Computed values

* ruthenium deposition on the (10-15) face of ruthenium by thermal ALD with successive exposures to Ru(2,4-dimethylpentadienyl)(EtCp) and O2, doses: 10 Pa for 2 s then 100 Pa for 10 s, with 5 s purges, dmpd: 2,4-dimethylpentadienyl: a mean-field microkinetic model on rev-vdW-DF2 (worse than guessing on published processes) (remark: this model missed its lab check; every site acts as a step edge in the model; the precursor already loosens a ligand as it lands; the model has no sink for the precursor's carbon, so any that stays limits growth; saturation is unsure, as dense layers rebuild the surface; no growth of Ru, with solid RuO2 favoured; that may be false, as this functional puts deposition too far uphill) net Ru GPC at 100 °C 0.00 atoms/nm²